{"formula": "helium–zinc neutral-atom pair in isolation", "case": "lowest state found, classical two-body scattering using the repulsive portion of V(R), COM collision energy", "xc": "scalar-relativistic ωB97M-V", "remark": "not checked against measurements", "diffusion cross section at 100 eV [Å²]": 1.25, "diffusion cross section at 300 eV [Å²]": 0.586, "diffusion cross section at 1000 eV [Å²]": 0.230, "diffusion cross section at 3000 eV [Å²]": 0.0831}
{"formula": "reduced-density amorphous InGaZnO4 (ρ = 5.24 g cm⁻³)", "case": "Ga atom (bonded to 4 O at 1.82 to 1.88 Å) (the higher in coupling of 2 such), defect-free, melt-quenched sample 3", "xc": "HSE06 on r²SCAN geometries", "remark": "such values missed their lab check; a learned potential made the glass", "NQCC C_Q for Ga-71 [MHz]": 16.4}